LC-ωPBE-D3(BJ)/SMD//B3LYP-D4 with no outer waters and a literature proton hydration energy gives the reaction [Ca(NO3)(H2O)6]⁺(aq) ⇌ [Ca(NO3)(OH)(H2O)5](aq) + H⁺(aq) (ligand, in any protonation state: nitrate) (remark: the same calculation in ωB97M-V/SMD missed its lab check; the method's mean absolute error on like measurements is 4.1 log units) an acid dissociation exponent at 25 °C of 18.5.
LC-ωPBE-D3(BJ)/SMD//B3LYP-D4 with no outer waters predicts that the aqueous conversion of [Y(C3H2O4)(OH)(H2O)4] (pentagonal bipyramidal, singlet, ligand bound by 2 carboxyl O) to [Y(C3H2O4)(OH)(H2O)5] (dodecahedral, singlet, ligand bound by 2 carboxyl O) (balanced by liquid water; ligand, in any protonation state: malonate) (remark: not checked against measurements) has a standard free energy change ΔG° at 25 °C of 20.9 kJ/mol.
harmonic transition-state theory on r2SCAN+rVV10//rev-vdW-DF2 predicts that the reaction H2* → 2 H* on Al/Cu-terminated η2-CuAl(001) (axes b < c < a) (remark: the same calculation in rev-vdW-DF2 missed its lab check on barriers) has a 200 °C forward rate constant, log10(k/s⁻¹) of 4.6, a 300 °C forward rate constant, log10(k/s⁻¹) of 5.6, a 400 °C forward rate constant, log10(k/s⁻¹) of 6.2, a log10 of the reverse rate coefficient in s⁻¹ per surface site at 300 °C, for unit coverages of the reacting species of 5.0 and a log₁₀ of the surface reaction probability per collision from the gas phase at 300 °C of -6.4.
DFT-r2SCAN predicts that Ti_Hf-N_i in monoclinic HfO2 in P21/c (spin state with total moment 1 μB for defect charge -2 and 0 μB for defect charge -3, metastable form of the defect at charge -2) (remark: one charge is never the lowest (negative U); the same atoms are lower as another defect) has a mass-weighted atomic displacement between the relaxed -2 and -3 charge states of 5.94 amu^½ Å and a largest atomic displacement between the -2 and -3 charge states of 0.40 Å.
r2SCAN+rVV10 predicts that polar Pca2₁ HfO2 with cation-site fractions of 6.25% Sc and 3.12% Mo (at zero stress, single quasirandom Hf29Sc2MoO64 supercell without domain walls, tensor axes: 1 long axis, 3 along P (P = 0 in fluorite)) has a clamped-ion piezoelectric constant e33 of 0.62 C/m², an internal-strain part of the piezoelectric stress constant e33 of -2.12 C/m² and a clamped-ion elastic stiffness C33 of 452 GPa.
RPBE on rescaled r2SCAN geometries predicts that the Ni_Mo + O_i defect complex in Mo in Im-3m (supercell with 108 lattice sites) (remark: not checked against measurements; the interaction reaches far, so further shells and periodic images may matter) has an E_bind for the most energetically favourable geometry found (positive if bound) of 1.009 eV.
RPBE//rev-vdW-DF2 gives the reaction CH3OH* → CH3* + OH* on Ir(100) (remark: not checked against measurements) a ΔE_r (each adsorbed species calculated separately) of -0.44 eV.
DFT-r2SCAN predicts that an In atom (bonded to 6 O at 2.09 to 2.33 Å) in amorphous In-Zn-O with In:Zn = 2:1 (quenched, defect-free, sample ID 3) (remark: such values missed their lab check, which had only other elements; a learned potential made the glass) has a ¹¹⁵In quadrupole coupling C_Q (eQV_zz/h) of 179 MHz and an asymmetry parameter of the nuclear quadrupole interaction of 0.88.
DFT-r2SCAN predicts that C segregant at the N-terminated Ir(111)/WC-type TaN(0001) coincidence interface (area per solute 1.02 nm², supercell with 16:13 surface cells, rotation angle 13.9°, in-plane strains in TaN of 2.7% and 2.7%) (remark: this method missed its lab check; an idealized interface, with no sites tried inside the TaN; the fracture surfaces are metastable) has a Rice-Wang embrittlement energy per solute atom, signed negative for embrittlers and positive for cohesion enhancers, solute ending up on the TaN fracture surface of 0.73 eV and a solute-induced change in the work of separation per unit area, with the solute left on the TaN fracture surface of 0.11 J/m2.
B2GP-PLYP-D3(BJ)//ωB97X-D3(BJ) predicts that the gas-phase dissociative ionization e⁻ + Hf(SiCl3)(NMe2)3 → Hf(SiCl3)(NMe2)2 + NMe2⁺ (rearranged) + 2 e⁻ (remark: not checked against measurements) has a 0 K thermochemical limit for the reaction of 10.37 eV.
HSE06 on r2SCAN geometries gives an O atom (bonded to 2 In and 2 Ga; 2.86 Å from the defect) at an O vacancy holding two H (charge 0; as two H on metals; the missing O was bonded to 1 In and 2 Ga; nearest metals Ga at 1.8 Å, In at 2.2 Å, Ga at 2.4 Å, Ga at 3.4 Å and Ga at 3.8 Å) in amorphous In-Ga-Zn-O (In:Ga:Zn = 2:3:1) (remark: such values missed their lab check; a learned potential made the glass) a ¹⁷O quadrupolar coupling constant C_Q of -3.60 MHz.
RPBE on r2SCAN geometries gives Si_Zr substitutional defect in amorphous Cu50Zr50 (averaged over the different sites) (remark: not checked against measurements; a learned potential made the glass; only 1 site gave a value) a site-substitution energy against elemental bulk Si and Zr of -0.18 eV.
r2SCAN+rVV10 predicts that a short-circuited stack of SrO-terminated SrRuO3(001) bottom electrode, tetragonal P4mm BaTiO3 (001) film and Pd(001) top electrode (17-cation-plane film with TiO2 terminations, cubic-perovskite SrRuO3 and fcc Pd matched to the film in-plane lattice, sharp interfaces, single domain, P pointing toward the bottom interface after spontaneously switching from the opposite state) (remark: the same calculation in HSE06 missed its lab check; sensitive to spin; a band edge is near the Fermi level in r2SCAN+rVV10, so carriers may spill into the film) has an electron barrier Φ_e at the interface with negative bound polarization charge of 0.50 eV, a Schottky barrier for electrons Φ_Bn (P toward the contact) of 0.21 eV, a hole barrier height for polarization directed away from the interface of 1.73 eV and an E_F − E_V at the interface that the polarisation points towards of 2.01 eV.
r2SCAN+rVV10 predicts that the reaction H2(g) + CH3* → H* + CH4(g) (exchange with a surface group; the molecule's H atom bonds to the surface group's C atom, and the rest of the molecule stays on the surface) at a surface Ga atom on (110) surface of GaP, otherwise clean (H on an adjacent P atom, 1.25 nm² surface cell) (remark: not checked against measurements; a state may be no true minimum) has an E(TS) − E(adsorbed reactants) of 1.28 eV and a largest energy rise from any state to any later state along the reaction coordinate, including product desorption of 1.28 eV.
DFT-HSE06 gives Cd_Ga in ordered Ga0.5Al0.5Sb in P-4m2 (chemically ordered alloy) a shortest Cd–Sb bond length, q = 0 of 2.75 Å, a Cd off-site displacement, q = 0 of 0.01 Å, a shortest Cd–Sb bond length, q = -1 of 2.76 Å and a Cd off-site displacement, q = -1 of 0.01 Å.
optB86b-vdW on r2SCAN geometries gives Pt_Ta in TaN in P-62m (most favorable crystallographically distinct site) (remark: not checked against measurements; may not be converged with the cell's size) a solution energy of Pt relative to bulk Pt and bulk Ta of 4.04 eV.
harmonic transition-state theory on optB88-vdW//rev-vdW-DF2 predicts that the surface dissociation step AlCl3F* + * → AlCl3* + F* on Al/Ru-terminated RuAl(110) (remark: the same calculation in rev-vdW-DF2 missed its lab check on barriers; DFT didn't follow the whole path) has a 200 °C forward rate constant, log10(k/s⁻¹) of 4.6, a 300 °C forward rate constant, log10(k/s⁻¹) of 6.0, a 400 °C forward rate constant, log10(k/s⁻¹) of 7.1 and a log10 of the reverse rate coefficient in s⁻¹ per surface site at 300 °C, for unit coverages of the reacting species of 8.1.
rev-vdW-DF2 gives Rh in place of one Ti atom 1.3 Å below the Si-terminated C49-TiSi2(021) surface (axes a < c < b) (remark: this method missed its lab check on pure metals; the real surface would probably be partly covered by its own adatoms) a ΔE_sub (Rh from Rh(s), Ti to Ti(s)) of 1.03 eV and an energy change on moving the impurity to this site from an equivalent site 4.5 Å below the surface of -0.71 eV.
HISS predicts that a Si dangling bond (backed by three C) with added OH near the interface of nitrided SiO2 on the polar faces of 4H-SiC (0.7 Å from interface 1 into the 4H-SiC, Si-face (0001) 4H-SiC in contact with nitrided SiO2) (remark: one site in one model; the site was built around H, so may be tight; a lower structure may be missing; its depth differs with its charge; not checked against measurements) has an E_b (positive if bound) relative to an isolated OH radical at fixed charge 0 of 5.44 eV, a binding energy (positive if bound) relative to a free OH radical (Fermi level at the VBM of 4H-SiC) of 3.62 eV, a binding energy (positive if bound) relative to a free OH radical (Fermi level at mid-gap of 4H-SiC) of 5.44 eV and a binding energy (positive if bound) relative to a free OH radical (Fermi level at the CBM of 4H-SiC) of 5.08 eV.
DFT-r2SCAN gives an O atom (bonded to 3 Ga at 1.83 to 1.94 Å) in amorphous Ga-Zn-O with Ga:Zn = 2:1 (quenched, defect-free, sample ID 6) (remark: such values missed their lab check; a learned potential made the glass) a ¹⁷O quadrupolar coupling constant C_Q of 6.25 MHz and an asymmetry parameter of the nuclear quadrupole interaction of 0.52.
HSE06 ΔSCF gives a Si atom (bonded to 1 P at 2.29 Å and 3 Si at 2.35 to 2.40 Å; bonded to the added P; 1.8 Å into the Si0.5Ge0.5 from the Si0.5Ge0.5/SiO2 interface at the channel's upper face) at a Si dangling bond (backed by one Ge, one O and one Si) with P in place of the Si (charge 0; 0.5 Å into the Si0.5Ge0.5 from the Si0.5Ge0.5/SiO2 interface at the channel's upper face) in a stack of HfO2/SiO2/strained-Si0.5Ge0.5(001) stack (Si in-plane lattice parameter) (remark: atoms' shifts narrowly missed their lab check; one small model of the interface; the alloy is an ordered stand-in; the frozen core made Si's shifts 12% too large in test molecules) a shift in the silicon 2p core-electron binding energy from its mean inside the pristine Si0.5Ge0.5 of 0.08 eV.
r2SCAN+rVV10 on rescaled rev-vdW-DF2 geometries gives substitutional Nb at the Mo site 0.1 Å below the Mo/Si-terminated (110) surface of tetragonal MoSi2 (remark: the same calculation in rev-vdW-DF2 missed its lab check on pure metals) a ΔE_sub (Nb from Nb(s), Mo to Mo(s)) of -0.15 eV and an energy change on moving the impurity to this site from an equivalent site 4.6 Å below the surface of -0.39 eV.
r2SCAN+rVV10 predicts that MoO2Cl2 adsorbed on the hydroxylated monoclinic ZrO2 (001) surface (7.5 bridging OH/nm²) (undissociated, 0.93 molecules/nm²) (remark: partly dissociated, with a bond stretched by over 18%; distant slab atoms move, so it may depend on the cell's size) has a net QTAIM charge of the adsorbate of -0.25 e and a vacuum-level change caused by the adsorbate of 0.57 eV.
transition-state theory on RPBE with r2SCAN+rVV10's prefactor gives a single adsorbed silver atom on (110)-oriented copper strained 3% in biaxial tension (remark: not checked against measurements) a hop frequency per pathway in the second easiest direction at 25 °C of 0.35 s⁻¹, a hop frequency per pathway in the second easiest direction at 100 °C of 130 s⁻¹, a hop frequency per pathway in the second easiest direction at 250 °C of 110000 s⁻¹ and a hop frequency per pathway in the second easiest direction at 400 °C of 4.8e+06 s⁻¹.